Computed values

[r2SCAN+rVV10] La4Bi2PN2 (No. 12): real permittivity ε′ at 633 nm = 9.3, imaginary relative permittivity (2nk) at 633 nm = 4.2
[r2SCAN meta-GGA] Ru5AlGe4 (No. 123): real permittivity ε′ at 633 nm = 6.1, imaginary relative permittivity (2nk) at 633 nm = 14
[r2SCAN meta-GGA] YThPd2 (No. 38): real permittivity ε′ at 633 nm = -0.18, imaginary relative permittivity (2nk) at 633 nm = 16
[r2SCAN meta-GGA] CoRh3 (No. 221): real permittivity ε′ at 633 nm = -25, imaginary relative permittivity (2nk) at 633 nm = 31
[r2SCAN meta-GGA] Au6Ga2Al (No. 189): real permittivity ε′ at 633 nm = -22, imaginary relative permittivity (2nk) at 633 nm = 22
[r2SCAN meta-GGA] CaMg6In4 (No. 187): real permittivity ε′ at 633 nm = -11, imaginary relative permittivity (2nk) at 633 nm = 36
[r2SCAN meta-GGA] ScFe2Ga (No. 51): real permittivity ε′ at 633 nm = -1.6, imaginary relative permittivity (2nk) at 633 nm = 20
[r2SCAN meta-GGA] Mg4Cu3 (I4/mmm): real permittivity ε′ at 633 nm = -20, imaginary relative permittivity (2nk) at 633 nm = 17
[r2SCAN meta-GGA] Ir2Pt (No. 164): real permittivity ε′ at 633 nm = -27, imaginary relative permittivity (2nk) at 633 nm = 28
[r2SCAN meta-GGA] ScZrRh6 (No. 194): real permittivity ε′ at 633 nm = -9.7, imaginary relative permittivity (2nk) at 633 nm = 23
[r2SCAN meta-GGA] LiSn2SeS3 (No. 166): real permittivity ε′ at 633 nm = 7.3, imaginary relative permittivity (2nk) at 633 nm = 0.18
[r2SCAN+rVV10] La4SnTe3 (I4/mmm): real permittivity ε′ at 633 nm = 4.1, imaginary relative permittivity (2nk) at 633 nm = 8.5